Computed values

| Crystal | Space group | Method | Result |
|---|---|---|---|
| TiPt2In | P4/mmm | DFT-PBEsol | crystallographic density Dx 13.95 g/cm^3; mean nearest-neighbor separation 2.736 Å; a-axis length 3.364 Å; unit-cell parameter c 5.819 Å; mean Ti-site bond distance (CN = 10) 2.766 Å |
| TaAuAl | P6_3/mmc | DFT-r2SCAN | crystallographic density Dx 13.55 g/cm^3; mean nearest-neighbor separation 2.678 Å; a-axis length 4.437 Å; unit-cell parameter c 5.818 Å; mean Ta-site bond distance (CN = 14) 2.941 Å |